formula, symmetry, case, functional, remark, specific surface energy [J/m²]
Ti2RuB2, P4/mbm, "(100) surface, 5.8 Å film", HISS, doubtful: it includes the strain energy of another functional's geometry, 4.2